First-principles data

Compound; Space group; Theory; net spin moment [μB per atom]
SrB2O3F2; P321; r²SCAN; 0.00